Computed values

| formula | space group | method | E_form [eV/atom] |
|---|---|---|---|
| silver tetrabromoaluminate | P-42c, No. 112 | r²SCAN | -1.0 |
| ordered Mg0.75Zn0.25Se | P-43m, No. 215 | HSE | -1.3 |
| Sc3Sb2S | P-3m1, No. 164 | r²SCAN | -1.4 |
| Cd2GeO4 | R-3 | r²SCAN | -1.5 |
| Sb2AsS2 | C2/m | r2SCAN+rVV10 | -0.2 |
| orthorhombic magnesium germanium nitride | Pna21, No. 33 | r²SCAN | -0.7 |
| ZnAl2GeN4 | Pmn21, No. 31 | r²SCAN | -1.0 |
| BiS2 | C2/m | r2SCAN+rVV10 | -0.4 |
| hafnium zirconium nitride (HfZr5N5) | C2/m, No. 12 | r²SCAN | -1.8 |
| ordered ZnSn0.5Ge0.5N2 | Pc, No. 7 | r²SCAN | -0.2 |
| barium calcium bismuth sulfide (Ba2Ca2Bi2S) | I4/mmm, No. 139 | HSE | -1.5 |
| Ag2MgGeO4 | Pmn21, No. 31 | r²SCAN | -1.5 |
| terbium copper oxide (TbCuO2) | R-3m, No. 166 | r²SCAN | -2.6 |
| ordered AgGa0.5Al0.5O2 | P-3m1, No. 164 | HSE | -1.6 |
| Zr-Co-Tl compound Zr3Co3Tl | Cmcm, No. 63 | GGA-PBEsol | -0.2 |
| LiNi4Zn8 | I4/mmm | r²SCAN | -0.2 |
| Sc-Mn-Al compound Sc2Mn3Al | C2, No. 5 | r²SCAN | -0.3 |
| Li(C2H3N)(BF4) | P21/c, No. 14 | r²SCAN | -1.6 |
| Ba-Cu-Zn compound Ba3CuZn3 | C2/m, No. 12 | r²SCAN | -0.1 |
| lithium zinc fluoride (Li2Zn3F8) | P4332, No. 212 | r²SCAN | -2.7 |
| TaTe5 | Cmcm | vdW-DF3-opt2 | -0.1 |
| Zr-Fe-Sn compound Zr3Fe8Sn | R3m, No. 160 | r²SCAN | -0.2 |
| hafnium copper germanide (Hf2CuGe4) | Cmcm, No. 63 | GGA-PBEsol | -0.5 |
| potassium indium oxide (KInO) | C2/m, No. 12 | r2SCAN+rVV10 | -1.3 |